According to r2SCAN meta-GGA, B6 Ba7 Ir1 O18 [R-3] has an electron effective mass for density of states calculations of 10 m_e, an effective density of states for electrons at T = 300 K of 8.2e+20 per cm³, a spacing of the two lowest conduction bands in the spin channel of the CBM of 2.79 eV, a ΔE from CBM to opposite-spin CBM of 2.56 eV, a hole effective mass m_h* of 33 m_e and a valence-band density-of-states effective mass of 8.8 m_e. According to r²SCAN+U, rubidium iron iridium oxide (RbFeIrO6) [C2] has an electron effective mass for density of states calculations of 4.9 m_e, an effective density of states for electrons at T = 300 K of 2.7e+20 per cm³, a spacing of the two lowest conduction bands in the spin channel of the CBM of 0.04 eV, a ΔE from CBM to opposite-spin CBM of 0.06 eV, a hole effective mass m_h* of 4.2 m_e and a valence-band density-of-states effective mass of 2.9 m_e. According to r2SCAN meta-GGA, barium yttrium osmium oxide (BaYOsO6) [P312] has an electron effective mass for density of states calculations of 3.1 m_e, an effective density of states for electrons at T = 300 K of 1.4e+20 per cm³, a spacing of the two lowest conduction bands in the spin channel of the CBM of 0.15 eV, a ΔE from CBM to opposite-spin CBM of 0.18 eV, a hole effective mass m_h* of 6.9 m_e and a valence-band density-of-states effective mass of 8.7 m_e. At the r2SCAN meta-GGA level, barium aluminum ruthenium oxide (BaAlRuO6) [P312] shows an electron effective mass for density of states calculations of 7.2 m_e, an effective density of states for electrons at T = 300 K of 4.8e+20 per cm³, a spacing of the two lowest conduction bands in the spin channel of the CBM of 0.09 eV, a hole effective mass m_h* of 4.0 m_e, a valence-band density-of-states effective mass of 3.4 m_e and an effective density of states in the valence band at 300 K of 1.6e+20 per cm³.